Formula; Case; Theory; Remark; Result
gaseous Rh(MeCp)(C2H4)2; name: bis(ethylene)(methylcyclopentadienyl)rhodium; B2GP-PLYP-D3(BJ)//ωB97X-D3(BJ); not checked against measurements; "ionisation energy (vertical) 7.28 eV; adiabatic ionisation energy 6.89 eV"
parallel-plate capacitor of wurtzite-type Al₀.₆₇Sc₀.₃₃N(0001) with both Mo(110) plates grounded; 8 cation planes thick, ordered alloy with zigzag chains of the rarer cation, bcc Mo strained to fit the film, abrupt single-domain model, with 2/3 N added for each outermost cation at its top interface, at the bottom electrode; PBEsol with a finer k-mesh on r²SCAN+rVV10 geometries; "the same calculation in r2SCAN+rVV10 missed its lab check; an electrode reconstructed; includes any change in the interface's bonding"; change in electron Schottky barrier height on polarization reversal (P away from minus toward the electrode) -0.27 eV